{"compound": "the transition state of the gas-phase ligand exchange Ga(CH3)3 + GeH4 → GaH(CH3)2 + GeH3CH3", "system": "singlet path", "method": "ωB97X-D3(BJ)", "length of the breaking Ga–C bond [Å]": 2.16, "Mayer bond order for the Ga-C bond being cleaved": 0.57, "length of the breaking Ge–H bond [Å]": 1.83, "Mayer bond order for the Ge-H bond being cleaved": 0.39, "r_Ga–H (forming bond) [Å]": 1.67, "Mayer's bond order for the nascent gallium-hydrogen bond": 0.49}
{"compound": "gas-phase adduct of Ga(CH3)3 with CH3SH preceding protonolysis to Ga(CH3S)(CH3)2 and CH4", "system": "spin multiplicity 1", "method": "ωB97X-D3(BJ)", "interatomic distance R(Ga-C) for the bond cleaved during the reaction [Å]": 1.99, "MBO of the Ga–C bond that breaks in the reaction": 1.02, "interatomic distance R(H-S) for the bond cleaved during the reaction [Å]": 1.34, "MBO of the H–S bond that breaks in the reaction": 0.96, "d(Ga–S) for the bond formed by the reaction [Å]": 2.59, "bond order (Mayer) of the Ga–S bond formed on going from reactants to products": 0.34}
{"compound": "gas-phase adduct of Ga(CH3)3 with PH3 preceding protonolysis to Ga(CH3)2(PH2) and CH4", "system": "spin multiplicity 1", "method": "ωB97X-D3(BJ)", "interatomic distance R(Ga-C) for the bond cleaved during the reaction [Å]": 1.99, "MBO of the Ga–C bond that breaks in the reaction": 1.02, "interatomic distance R(H-P) for the bond cleaved during the reaction [Å]": 1.41, "MBO of the H–P bond that breaks in the reaction": 0.97, "d(Ga–P) for the bond formed by the reaction [Å]": 2.59, "bond order (Mayer) of the Ga–P bond formed on going from reactants to products": 0.33}
{"compound": "homogeneous gas-phase protolytic reaction between Ga(C2H5)3 and PH3 producing Ga(C2H5)2(PH2) and C2H6", "method": "ωB97X-D3(BJ)", "Ga–C interatomic distance for the bond that reacts in the first reactant [Å]": 1.98, "Mayer's bond order for the reacting gallium-carbon bond in the first-listed reactant": 1.01, "Hirshfeld stockholder charge of the first reactant's gallium atom [e]": 0.50, "second reactant's reacting H–P bond length [Å]": 1.42, "MBO of the reacting H–P bond in reactant 2": 0.98}